1. CaSi(BO3)2 (space group R-3), Be on B's site: r²SCAN with HSE06 band edges (remark: further charges may be stable) zero-phonon line for electron capture in charge state 0 5.63 eV, relaxation energy E_rel (electron capture, initial charge 0) 1.43 eV, average vibrational quantum for electron capture by a centre of charge 0 90 meV, HR factor S, lower limit (e⁻ capture, charge state 0) 15.9, configuration-coordinate crossing-point barrier for electron capture by the 0 charge state 3.09 eV, luminescence band maximum for radiative capture of an electron by the defect with charge 0 4.20 eV
2. Na2Nb2(P2O7)3 (space group P63/m), (11-20) surface, ending in 4 O over 2 O (out of P2O2), half a plane of O, 2 P (out of P2O2) and P4O, from the bulk band edges: HSE06 CBM depth below vacuum 7.12 eV
3. beta-silicon nitride (space group P6_3/m, #176), Hf-Si pair (HfSi–SiN): r2SCAN binding energy Eb for (Hf_{Si}–Si_{N}) (q = +1) formed from Hf_{Si} (q = 0) + Si_{N} (q = +1) (positive means attraction) -0.03 eV, binding energy Eb for (Hf_{Si}–Si_{N}) (q = 0) formed from Hf_{Si} (q = 0) + Si_{N} (q = 0) (positive means attraction) 0.50 eV, binding energy Eb for (Hf_{Si}–Si_{N}) (q = -1) formed from Hf_{Si} (q = 0) + Si_{N} (q = -1) (positive means attraction) -0.13 eV, binding energy Eb for (Hf_{Si}–Si_{N}) (q = -2) formed from Hf_{Si} (q = -1) + Si_{N} (q = -1) (positive means attraction) -0.02 eV
4. Cd2MgS3 (space group Imm2, #44), S self-interstitial (S_{i}): r²SCAN with HSE06 band edges FWHM at 300 K of the luminescence from electron capture by a centre of charge +1 0.43 eV
5. Lu4Zr3O12 (space group P1), Zr on Lu's site, site 1a at 0.09 0.55 0.25: r²SCAN with HSE06 band edges (remark: further charges may be stable) FWHM at 300 K of the luminescence from hole capture by a centre of charge 0 0.60 eV
6. AgSO3F (silver fluorosulfate) (space group C2/m, #12): r²SCAN+rVV10 exfoliation energy without layer relaxation 26.9 meV/Å², interlayer distance in the bulk crystal 4.54 angstrom, shortest interlayer contact 2.93 angstrom
7. Cd2GeSiP4(110) surface (space group I-4, #82), P-terminated, with CdSi beneath, from the bulk band edges: HSE06 valence band maximum below the vacuum level 5.74 eV
8. Ta3Te4(100) surface (space group C2/m, #12), terminated by a half-occupied layer of Ta, with Te beneath: r2SCAN electron work function 4.52 eV
9. cotunnite-type CaH2 (space group Pnma), Sr on Ca's site, in the growth that favours it most: r²SCAN with HSE06 band edges formation energy in the +2 charge state with the Fermi level at the valence band maximum -1.67 eV, formation energy in the 0 charge state with the Fermi level at the valence band maximum 0.16 eV
10. GeTeSe (space group P1, #1): r²SCAN+rVV10 mean atomic volume 30.1 Å³/atom
11. Be13Ho (space group Fm-3c, #226), neutral Ho vacancy defect (VHo), Ho-rich: r2SCAN E_f 5.09 eV
12. orthorhombic lanthanum indate (space group Pnma, #62), F dopant on an O site (FO), Wyckoff position 4c at (0.46, 0.25, 0.61), growth conditions giving the defect its lowest formation energy: r²SCAN with HSE06 band edges defect formation energy with EF halfway between the VBM and CBM 0.03 eV
13. Ni3Zn2O8(100) surface (space group C2/m, #12), Zn-terminated, with 4 O beneath, from the bulk band edges: r²SCAN+U CBM depth below vacuum 5.81 eV
14. Co2C (dicobalt carbide) (space group Pnnm, #58), (010) surface, Co-terminated, with C beneath: r2SCAN site-projected magnetic moment of the outermost Co atoms 1.39 μ_B
15. Sn2InBr5 (space group I4/mcm, #140), neutral Br vacancy defect (VBr), 4c position, (x, y, z) = (0, 0, 0), bromine-rich environment: r²SCAN+rVV10 formation energy without structural relaxation 3.17 eV, ΔM_net 1 μ_B
16. AlSr3HO4(112) surface (space group I4/mcm, #140), terminated by a half-occupied layer of Sr4O2, with 2 O beneath, from the bulk band edges: r2SCAN valence band maximum below the vacuum level 3.14 eV